{"compound": "W grain-boundary diffusion in the (10-11)[1-210] symmetric tilt GB of HCP Ru", "method": "r²SCAN", "remark": "this method missed its lab check", "relative energy of substitutional W, referenced to the most stable W state there [eV]": 0.00, "substitutional tungsten–ruthenium vacancy pair energy relative to the most stable tungsten state there [eV]": 2.00}
{"compound": "W diffusion in bulk Rh", "method": "RPBE", "remark": "the same calculation in r2SCAN missed its lab check", "relative energy of substitutional W, referenced to the most stable W state there [eV]": 0.00, "substitutional tungsten–rhodium vacancy pair energy relative to the most stable tungsten state there [eV]": 1.62}